Computed values

Nb impurity at the Sigma 3 (111) symmetric tilt boundary about [11̄0] in bcc Mo, on a Mo site at a distance of 3.8 Å from the grain boundary plane, 1 solute atom per 0.69 nm² of boundary
functional: DFT (r2SCAN)
remark: this method missed its lab check
segregation energy ΔE_seg from a bulk Mo substitutional site (negative if bound): 0.10 eV